Calculated properties

With DFT-PBEsol, we obtain for ScTaTi2P2 [I4mm] a theoretical band gap of 0.00 eV. Calculations on RuCoNiAl3 [#99] (-2% biaxial strain in the (110) plane) with hybrid DFT (HSE06) yield a theoretical band gap of 0.00 eV. With DFT (LDA), we obtain for ScTaP2 [#123] (on the lattice of ScZrP2) a theoretical band gap of 0.00 eV. With HSE06+D3(BJ), we obtain for TeOBr2 [Pca21] (remark: doubtful: it relaxed to a cell whose proportions differ from the given one's by over 8%) a theoretical band gap of 3.14 eV.